Calculated properties

When monoclinic Li$_{2}$MnCrO$_{4}$ (space group C2/c, No. 15) is calculated with r2SCAN, the density ρ is 4.32 g/cm³, the E$_{hull}$ (compound itself excluded from the hull) is 15 meV atom⁻¹ and the atomisation energy per atom is 4.95 eV atom⁻¹.
We ran PBE on trigonal BaCa$_{2}$Bi$_{2}$ (space group P$\bar{3}$m1, No. 164) and found that its density ρ is 5.12 g/cm³, its E$_{hull}$ (compound itself excluded from the hull) is -36 meV atom⁻¹ and its atomisation energy per atom is 3.09 eV atom⁻¹.
When tetragonal Mg$_{2}$Rh (space group I4/mmm, No. 139) is calculated with r2SCAN, the density ρ is 4.97 g/cm³, the E$_{hull}$ (compound itself excluded from the hull) is -38 meV atom⁻¹, the atomisation energy per atom is 3.38 eV atom⁻¹ and the Fermi-level density of states is 0.30 per eV per atom.
When cubic perovskite BaFeO$_{3}$ is calculated with r²SCAN+U+rVV10, the density ρ is 6.51 g/cm³, the E$_{hull}$ (compound itself excluded from the hull) is 37 meV atom⁻¹ and the Fermi-level density of states is 0.15 per eV per atom. Experimentally, BaFeO3 (perovskite type) has a density of 6.303 g/cm³ (X-ray cell volume).